DFT results

Crystal & Symmetry & Case & Theory & Remark & Result \\
\hline
BaSr3Pd & Pm-3m & - & GGA-PBEsol & - & resistivity times mean free path, ρλ (mean over directions) 29.13 10⁻¹⁶ Ω m²; Poisson's ratio (Hill average) 0.270; longitudinal speed of sound in a polycrystal 3.014 km/s; transverse speed of sound in a polycrystal 1.692 km/s; elastic Debye temperature 158.8 K \\
ZrZn$_{2}$Si & P4/mmm, #123 & - & GGA-PBEsol & - & resistivity times mean free path, ρλ (mean over directions) 13.43 10⁻¹⁶ Ω m²; resistivity times mean free path, ρλ (in the basal plane) 12.34 10⁻¹⁶ Ω m²; resistivity times mean free path, ρλ (along c) 16.31 10⁻¹⁶ Ω m²; Poisson's ratio (Hill average) 0.249; longitudinal speed of sound in a polycrystal 5.727 km/s; transverse speed of sound in a polycrystal 3.311 km/s \\
Ca2Ag & I4/mmm & - & GGA-PBEsol & - & resistivity times mean free path, ρλ (mean over directions) 13.84 10⁻¹⁶ Ω m²; resistivity times mean free path, ρλ (in the basal plane) 13.66 10⁻¹⁶ Ω m²; resistivity times mean free path, ρλ (along c) 14.21 10⁻¹⁶ Ω m²; Poisson's ratio (Hill average) 0.287; longitudinal speed of sound in a polycrystal 3.687 km/s; transverse speed of sound in a polycrystal 2.015 km/s \\
ZrZnGa$_{2}$ & P4/mmm, #123 & - & GGA-PBEsol & - & resistivity times mean free path, ρλ (mean over directions) 13.86 10⁻¹⁶ Ω m²; resistivity times mean free path, ρλ (in the basal plane) 14.05 10⁻¹⁶ Ω m²; resistivity times mean free path, ρλ (along c) 13.49 10⁻¹⁶ Ω m²; Poisson's ratio (Hill average) 0.238; longitudinal speed of sound in a polycrystal 5.260 km/s; transverse speed of sound in a polycrystal 3.083 km/s \\
Ti$_{2}$MoPd & P4/mmm, #123 & - & GGA-PBEsol & - & resistivity times mean free path, ρλ (mean over directions) 11.89 10⁻¹⁶ Ω m²; resistivity times mean free path, ρλ (in the basal plane) 10.43 10⁻¹⁶ Ω m²; resistivity times mean free path, ρλ (along c) 16.53 10⁻¹⁶ Ω m²; Poisson's ratio (Hill average) 0.358; longitudinal speed of sound in a polycrystal 5.609 km/s; transverse speed of sound in a polycrystal 2.639 km/s \\
EuGe2-type barium disilicide & - & (11$\bar{2}$0) in-plane biaxial strain of -2.25% & LDA & doubtful & resistivity times mean free path, ρλ (mean over directions) 21.36 10⁻¹⁶ Ω m² \\
ordered ZrIn$_{0.5}$Al$_{0.5}$ & P4/mmm, #123 & - & GGA-PBEsol & - & resistivity times mean free path, ρλ (mean over directions) 11.39 10⁻¹⁶ Ω m²; resistivity times mean free path, ρλ (in the basal plane) 8.745 10⁻¹⁶ Ω m²; resistivity times mean free path, ρλ (along c) 28.91 10⁻¹⁶ Ω m²; Poisson's ratio (Hill average) 0.278; longitudinal speed of sound in a polycrystal 5.190 km/s; transverse speed of sound in a polycrystal 2.877 km/s \\
Hf$_{2}$ZnGa & P4/mmm, #123 & - & GGA-PBEsol & - & resistivity times mean free path, ρλ (mean over directions) 11.58 10⁻¹⁶ Ω m²; resistivity times mean free path, ρλ (in the basal plane) 8.962 10⁻¹⁶ Ω m²; Poisson's ratio (Hill average) 0.316; longitudinal speed of sound in a polycrystal 4.018 km/s; transverse speed of sound in a polycrystal 2.083 km/s; elastic Debye temperature 267.6 K \\
Nb2Mo & I4/mmm & - & GGA-PBEsol & - & resistivity times mean free path, ρλ (mean over directions) 5.886 10⁻¹⁶ Ω m²; resistivity times mean free path, ρλ (in the basal plane) 5.451 10⁻¹⁶ Ω m²; resistivity times mean free path, ρλ (along c) 7.003 10⁻¹⁶ Ω m²; Poisson's ratio (Hill average) 0.367; longitudinal speed of sound in a polycrystal 5.598 km/s; transverse speed of sound in a polycrystal 2.567 km/s \\
Sr$_{2}$CaAl & P4mm, #99 & - & GGA-PBEsol & - & resistivity times mean free path, ρλ (mean over directions) 19.21 10⁻¹⁶ Ω m²; resistivity times mean free path, ρλ (in the basal plane) 20.70 10⁻¹⁶ Ω m²; resistivity times mean free path, ρλ (along c) 16.78 10⁻¹⁶ Ω m²; Poisson's ratio (Hill average) 0.246; longitudinal speed of sound in a polycrystal 3.699 km/s; transverse speed of sound in a polycrystal 2.148 km/s \\
HfPtZnCu & I$\bar{4}$m2, #119 & - & GGA-PBEsol & - & resistivity times mean free path, ρλ (mean over directions) 13.76 10⁻¹⁶ Ω m²; resistivity times mean free path, ρλ (in the basal plane) 10.53 10⁻¹⁶ Ω m²; resistivity times mean free path, ρλ (along c) 35.49 10⁻¹⁶ Ω m²; Poisson's ratio (Hill average) 0.438 \\
La2PdGa & P4/mmm & - & GGA-PBEsol & - & resistivity times mean free path, ρλ (mean over directions) 18.80 10⁻¹⁶ Ω m²; resistivity times mean free path, ρλ (in the basal plane) 18.70 10⁻¹⁶ Ω m²; resistivity times mean free path, ρλ (along c) 19.02 10⁻¹⁶ Ω m²; Poisson's ratio (Hill average) 0.373; longitudinal speed of sound in a polycrystal 3.469 km/s; transverse speed of sound in a polycrystal 1.561 km/s \\
Ti2PtAu & P4/mmm & on the lattice of Ti2PtPd & GGA-PBEsol & - & resistivity times mean free path, ρλ (mean over directions) 6.154 10⁻¹⁶ Ω m²; resistivity times mean free path, ρλ (in the basal plane) 5.935 10⁻¹⁶ Ω m²; resistivity times mean free path, ρλ (along c) 6.644 10⁻¹⁶ Ω m² \\
SrMg$_{2}$Pt & R3m, #160 & - & GGA-PBEsol & - & resistivity times mean free path, ρλ (mean over directions) 14.47 10⁻¹⁶ Ω m²; resistivity times mean free path, ρλ (in the basal plane) 12.80 10⁻¹⁶ Ω m²; resistivity times mean free path, ρλ (along c) 19.59 10⁻¹⁶ Ω m²; Poisson's ratio (Hill average) 0.328; longitudinal speed of sound in a polycrystal 3.411 km/s; transverse speed of sound in a polycrystal 1.727 km/s \\
Ti3Zn2Ge & P4/mmm & - & r²SCAN & - & resistivity times mean free path, ρλ (mean over directions) 11.99 10⁻¹⁶ Ω m²; resistivity times mean free path, ρλ (in the basal plane) 9.361 10⁻¹⁶ Ω m²; resistivity times mean free path, ρλ (along c) 27.28 10⁻¹⁶ Ω m² \\
Sc$_{2}$N & R$\bar{3}$m, #166 & - & GGA-PBEsol & - & resistivity times mean free path, ρλ (mean over directions) 12.90 10⁻¹⁶ Ω m²; resistivity times mean free path, ρλ (in the basal plane) 9.572 10⁻¹⁶ Ω m²; resistivity times mean free path, ρλ (along c) 42.48 10⁻¹⁶ Ω m²; Poisson's ratio (Hill average) 0.261; longitudinal speed of sound in a polycrystal 7.089 km/s; transverse speed of sound in a polycrystal 4.029 km/s \\
Sc$_{2}$HfCu$_{2}$ & P$\bar{3}$m1, #164 & - & GGA-PBEsol & doubtful: two programs disagree under PBEsol & resistivity times mean free path, ρλ (mean over directions) 17.22 10⁻¹⁶ Ω m²; resistivity times mean free path, ρλ (in the basal plane) 16.16 10⁻¹⁶ Ω m² \\
BaLuTe$_{2}$ & R$\bar{3}$m, #166 & - & GGA-PBEsol & - & resistivity times mean free path, ρλ (mean over directions) 21.56 10⁻¹⁶ Ω m²; resistivity times mean free path, ρλ (in the basal plane) 19.77 10⁻¹⁶ Ω m²; resistivity times mean free path, ρλ (along c) 26.30 10⁻¹⁶ Ω m²; Poisson's ratio (Hill average) 0.274; longitudinal speed of sound in a polycrystal 3.416 km/s; transverse speed of sound in a polycrystal 1.907 km/s \\
Sc2AgC & R-3m & - & GGA-PBEsol & - & resistivity times mean free path, ρλ (mean over directions) 11.45 10⁻¹⁶ Ω m²; resistivity times mean free path, ρλ (in the basal plane) 10.15 10⁻¹⁶ Ω m²; resistivity times mean free path, ρλ (along c) 15.38 10⁻¹⁶ Ω m²; Poisson's ratio (Hill average) 0.310; longitudinal speed of sound in a polycrystal 5.316 km/s; transverse speed of sound in a polycrystal 2.788 km/s \\
Y2AuCu & P4/mmm & - & GGA-PBEsol & - & resistivity times mean free path, ρλ (mean over directions) 12.51 10⁻¹⁶ Ω m²; resistivity times mean free path, ρλ (in the basal plane) 13.15 10⁻¹⁶ Ω m²; resistivity times mean free path, ρλ (along c) 11.39 10⁻¹⁶ Ω m²; Poisson's ratio (Hill average) 0.321; longitudinal speed of sound in a polycrystal 3.996 km/s; transverse speed of sound in a polycrystal 2.050 km/s \\